Calculated properties

Compound  Case  Functional  Remark  Result
CH2NH(ads) on Co(0001)  -  r2SCAN+rVV10//rev-vdW-DF2  the same calculation in rev-vdW-DF2 missed its lab check on binding energies  adsorption Gibbs free energy ΔG_ads(T, p) at T = 200 °C and p = 10 Pa, harmonic approximation -0.41 eV; adsorption Gibbs free energy ΔG_ads(T, p) at T = 300 °C and p = 10 Pa, harmonic approximation -0.14 eV; adsorption Gibbs free energy ΔG_ads(T, p) at T = 400 °C and p = 10 Pa, harmonic approximation 0.13 eV
bare Ru(0001) slab  reaction [C2F3O2]* + Ru(EtCp)2 → EtCp* + [C2F3O2]Ru(EtCp)* (Ru(EtCp)2 = bis(ethylcyclopentadienyl)ruthenium) at a full inhibitor layer of CF3COOH (bound by CF3COOH → C2O2F3* + ½ H2; 6.3 per nm²), slab cell with a surface area of 1.57 nm²  r2SCAN+rVV10  not checked against measurements; a structure isn't fully relaxed; a surface atom is drawn up, over an unknown barrier; from a constrained structure, not a true saddle; its electronic state is in doubt  ETS relative to the separated reactants 8.71 eV; ETS − EIS, with the adsorbed state as initial state (IS) 9.55 eV
silicon (100)-(2×1) with a single hydrogen on each dimer atom  etch step H2O2(g) → H2O (near the surface, with no covalent bond to it) + O (on the site's own Si and its neighbour Si), with the surface's Si-Si parted (the first reaction of H2O2 near the Si-H end group's bond of (*Si)2(*SiH)SiH), A = 1.18 nm² per surface cell  transition-state theory on HSE06-D3(BJ)//r2SCAN+rVV10  r2SCAN+rVV10 missed its lab check on barriers; another bond may react more easily  base-10 logarithm of the forward rate per unoccupied site in s⁻¹, from the gas at 1 Torr, 25 °C -14.0; base-10 logarithm of the forward rate per unoccupied site in s⁻¹, from the gas at 1 Torr, 250 °C -6.9; base-10 logarithm of the forward rate per unoccupied site in s⁻¹, from the gas at 1 Torr, 600 °C -2.9; log10 of the rate constant (s⁻¹) from the adsorbed state at 25 °C -7.6; log10 of the rate constant (s⁻¹) from the adsorbed state at 250 °C 1.0; log10 of the rate constant (s⁻¹) from the adsorbed state at 600 °C 5.6
4H-SiC(000-1), otherwise H-terminated  reaction H(g) + Cl* → HCl(g) (abstraction by a radical) at a surface C atom, H bonded to a neighbouring C, A = 0.98 nm² per cell  r2SCAN+rVV10  this method missed its lab check on barriers  surface reaction barrier from the adsorbed reactant, E_act 0.02 eV; ETS relative to separated reactants -0.02 eV; Ea,rev (from adsorbed products) 1.10 eV; ΔE‡_overall, largest rise from any state to a subsequent one, desorption step included 0.18 eV